[optB88-vdW//rev-vdW-DF2] reaction Hf(MeCp)* → Hf(cyclo[C(CH2)CHCHCHCH])* + H* on Si-terminated HfSi(210) (axes b < c < a) (remark: the same calculation in rev-vdW-DF2 missed its lab check; the barrier may be too low, as DFT didn't follow the whole path): reaction barrier measured from the adsorbed reactant = 0.77 eV
[r2SCAN+rVV10//rev-vdW-DF2] the reaction Si2Cl6* → SiCl2SiCl3* + Cl* on Mo/Si-terminated tetragonal MoSi2(110) (remark: the same calculation in rev-vdW-DF2 missed its lab check; the barrier may be too low, as DFT didn't follow the whole path; it probably has a faster way to split): reaction barrier measured from the adsorbed reactant = 0.08 eV, TS energy vs. gas-phase reactant = -1.89 eV